* Ti3CoBe8 (space group R3m): r2SCAN meta-GGA interband contribution to ε2 at 3 eV 19, interband contribution to ε2 at 5 eV 6.3
* EuRu2Ge2 (space group I4/mmm, tetragonal): r2SCAN meta-GGA interband contribution to ε2 at 0.5 eV 47, interband contribution to ε2 at 0.75 eV 34, interband contribution to ε2 at 1 eV 25, interband contribution to ε2 at 1.25 eV 16, interband contribution to ε2 at 1.5 eV 13, interband contribution to ε2 at 2 eV 15
* NdRuSi (space group P4/nmm, tetragonal): r2SCAN meta-GGA interband contribution to ε2 at 3 eV 10, interband contribution to ε2 at 5 eV 10
* In3Ga3Bi (space group R-3, rhombohedral): r2SCAN meta-GGA interband contribution to ε2 at 3 eV 9.8, interband contribution to ε2 at 5 eV 1.9
* Hf2IrPt (space group Cmcm, orthorhombic): r2SCAN meta-GGA interband contribution to ε2 at 3 eV 13, interband contribution to ε2 at 5 eV 13
* TiRh2Pt5 (space group Pbam, orthorhombic): r2SCAN meta-GGA interband contribution to ε2 at 0.5 eV 167, interband contribution to ε2 at 0.75 eV 99, interband contribution to ε2 at 1 eV 69, interband contribution to ε2 at 1.25 eV 64, interband contribution to ε2 at 1.5 eV 56, interband contribution to ε2 at 2 eV 40
* Pd5BiTe (space group P4/mmm): r2SCAN meta-GGA interband contribution to ε2 at 0.5 eV 44, interband contribution to ε2 at 0.75 eV 32, interband contribution to ε2 at 1 eV 22, interband contribution to ε2 at 1.25 eV 24, interband contribution to ε2 at 1.5 eV 25, interband contribution to ε2 at 2 eV 14
* Nb9Ni4Ge (space group I4/mcm, tetragonal): r2SCAN meta-GGA interband contribution to ε2 at 3 eV 19, interband contribution to ε2 at 5 eV 12
* Sc5CoAu2 (space group Pbam, orthorhombic): r2SCAN meta-GGA interband contribution to ε2 at 0.5 eV 70, interband contribution to ε2 at 0.75 eV 41, interband contribution to ε2 at 1 eV 30, interband contribution to ε2 at 1.25 eV 23, interband contribution to ε2 at 1.5 eV 21, interband contribution to ε2 at 2 eV 18
* type-II clathrate Na3Si17: r2SCAN meta-GGA interband contribution to ε2 at 0.5 eV 49, interband contribution to ε2 at 0.75 eV 18, interband contribution to ε2 at 1 eV 6.1, interband contribution to ε2 at 1.25 eV 3.7, interband contribution to ε2 at 1.5 eV 2.2, interband contribution to ε2 at 2 eV 1.3
* Ag2Au5Zn2In (space group P4/mbm, tetragonal): r2SCAN meta-GGA interband contribution to ε2 at 3 eV 4.6, interband contribution to ε2 at 5 eV 4.2
* FeIr6Ga (space group P4/mmm, tetragonal): r2SCAN meta-GGA interband contribution to ε2 at 3 eV 14, interband contribution to ε2 at 5 eV 8.8
* Ca3Ni3Zn8 (space group Immm, orthorhombic): r2SCAN meta-GGA interband contribution to ε2 at 0.5 eV 107, interband contribution to ε2 at 0.75 eV 50, interband contribution to ε2 at 1 eV 34, interband contribution to ε2 at 1.25 eV 28, interband contribution to ε2 at 1.5 eV 22, interband contribution to ε2 at 2 eV 17
* MgPt5Ag2 (space group I4/mmm, tetragonal): r2SCAN meta-GGA interband contribution to ε2 at 3 eV 12, interband contribution to ε2 at 5 eV 4.7
* Sc4TiAs5 (space group I4/m, tetragonal): r2SCAN meta-GGA interband contribution to ε2 at 0.5 eV 18, interband contribution to ε2 at 0.75 eV 13, interband contribution to ε2 at 1 eV 12, interband contribution to ε2 at 1.25 eV 12, interband contribution to ε2 at 1.5 eV 12, interband contribution to ε2 at 2 eV 14
* TaCoRu2 (space group P4/mmm, tetragonal): r2SCAN meta-GGA interband contribution to ε2 at 0.5 eV 115, interband contribution to ε2 at 0.75 eV 58, interband contribution to ε2 at 1 eV 47, interband contribution to ε2 at 1.25 eV 39, interband contribution to ε2 at 1.5 eV 31, interband contribution to ε2 at 2 eV 31